Gd1 P5 (P21/m, #11) by r2SCAN → mass per unit volume 4.17 g/cm³, cohesive energy Ec 4.13 eV atom⁻¹
Ag2 Mg1 Pd1 (P4/mmm, #123) by PBEsol → mass per unit volume 8.97 g/cm³, D(EF) 0.22 per eV per atom
Br3 Cs1 (Pnma, #62) by r²SCAN+rVV10 → mass per unit volume 4.08 g/cm³, signed distance to the hull of all other phases (positive above) -14 meV per atom, cohesive energy Ec 2.41 eV atom⁻¹
Ge3 Pt2 (Pnma, #62) by r2SCAN → mass per unit volume 11.47 g/cm³, signed distance to the hull of all other phases (positive above) -26 meV per atom, cohesive energy Ec 5.01 eV atom⁻¹, D(EF) 0.21 per eV per atom
Ca2 F2 Li1 N1 (Immm, #71) by r2SCAN → mass per unit volume 2.68 g/cm³, signed distance to the hull of all other phases (positive above) 46 meV per atom, cohesive energy Ec 4.57 eV atom⁻¹
Nb1 Se4 Ti1 (P2/m, #10) by r2SCAN → mass per unit volume 5.47 g/cm³, signed distance to the hull of all other phases (positive above) 29 meV per atom, cohesive energy Ec 4.66 eV atom⁻¹, D(EF) 0.42 per eV per atom
Cl1 Cs1 O3 U1 (P21/m, #11) by r²SCAN+rVV10 → mass per unit volume 5.64 g/cm³, signed distance to the hull of all other phases (positive above) -17 meV per atom, cohesive energy Ec 5.73 eV atom⁻¹
Ge3 Hf3 Re1 W2 (Amm2, #38) by r2SCAN → mass per unit volume 14.35 g/cm³, signed distance to the hull of all other phases (positive above) 105 meV per atom, cohesive energy Ec 6.44 eV atom⁻¹, D(EF) 0.83 per eV per atom
Ca2 Li1 Pd2 (Immm, #71) by r2SCAN → mass per unit volume 4.65 g/cm³, signed distance to the hull of all other phases (positive above) -15 meV per atom, cohesive energy Ec 3.39 eV atom⁻¹, D(EF) 0.35 per eV per atom
Au1 Br2 Cl1 (Pnnm, #58) by r²SCAN+rVV10 → mass per unit volume 5.36 g/cm³, cohesive energy Ec 2.24 eV atom⁻¹
Bi3 Sr4 (I-43d, #220) by r²SCAN+rVV10 → mass per unit volume 6.29 g/cm³, signed distance to the hull of all other phases (positive above) 22 meV per atom, cohesive energy Ec 3.30 eV atom⁻¹, D(EF) 0.81 per eV per atom
N1 Ni3 Zn1 (Cmcm, #63) by r2SCAN → mass per unit volume 8.31 g/cm³, cohesive energy Ec 4.12 eV atom⁻¹, D(EF) 0.34 per eV per atom